Computed values

Formula; Symmetry; Case; Method; Remark; Result
diamond cubic Si; -; Ag_Si defect, charge 0, spin 1/2, about Cs symmetry, nucleus: Si with 4 Si at 2.35 to 2.36 Å, 3.78 Å from the atom with the most spin, mean of 4 alike; HSE06; "not the lowest state that a search found; not HSE06's ground state; may be spin-contaminated; sensitive to the k-mesh"; "net spin on the atom (in its Voronoi cell) 0.033 electrons; net s spin on the atom (in its PAW sphere) 0.003 electrons; net p spin on the atom (in its PAW sphere) 0.013 electrons; net d spin on the atom (in its PAW sphere) 0.001 electrons"
4H-SiC; No. 186; Zn_Si defect, 4H polytype, charge +1, spin 3/2, on the hexagonal site of Si, about C3v symmetry, nucleus: Si with 4 C at 1.87 to 1.89 Å, 1.87 Å from the atom with the most spin, mean of 6 alike; DD-PBE0 on HSE06 geometries; -; net spin on the atom (in its Voronoi cell) 0.009 electrons
monoclinic HfO2; No. 14; Si_Hf–H_i pair, charge 0, spin 1/2, about C1 symmetry, nucleus: Hf with 7 O at 2.04 to 2.24 Å, 3.37 Å from the atom with the most spin; r²SCAN on HSE06 geometries; this charge is never the stable one; net spin on the atom (in its Voronoi cell) 0.007 electrons